Simulation summary

- V4N (Pm-3m): r2SCAN+rVV10 mean density of states in a window of roughly ±0.2 eV centred on EF 1.141 states/eV per atom
- YPt₂Ge₂ (P4/nmm, tetragonal), P = 6 GPa: CHGNet 0.3.0 (machine-learned potential) wavenumber of the lowest-lying optical phonon at the Brillouin zone centre (negative if imaginary) 17.32 cm-1
- Fe₃Au₈ (C2/m, monoclinic): SevenNet-l3i5 (machine-learned potential) (remark: doubtful: it relaxed to a cell whose proportions differ from the given one's by over 8%) wavenumber of the lowest-lying optical phonon at the Brillouin zone centre (negative if imaginary) 22.83 cm-1
- Sc₄Ta₂O₁₁ (P1̄, triclinic): HSE12s computed direct gap Eg,dir 5.536 eV
- Fe₃B (I4̄2m, tetragonal), +1.5% biaxial strain parallel to (001): PBEsol lattice strain Δd/d0 of the (001) planes -0.949 %
- Ba₄N₄ClF (C2, monoclinic): PBEsol mean density of states in a window of roughly ±0.2 eV centred on EF 0.436 states/eV per atom
- KHgN₃O₆ (R3, rhombohedral): vdW-DF-cx elastic stiffness coefficient c33 36.29 GPa, elastic stiffness coefficient c44 15.50 GPa, Poisson's ratio νH in the Hill approximation 0.347, polycrystalline longitudinal sound velocity 3.362 km s⁻¹, transverse elastic wave velocity in the polycrystal 1.629 km s⁻¹, Debye temperature ΘD from the average sound velocity 224.1 K
- V₆Cr₅In (Immm, orthorhombic), lattice fixed to that of V₆Cr₅Al: r2SCAN (remark: doubtful: the average over energy may be far from the value at the Fermi level itself, and can even change the other way) mean density of states in a window of roughly ±0.4 eV centred on EF 0.816 states/eV per atom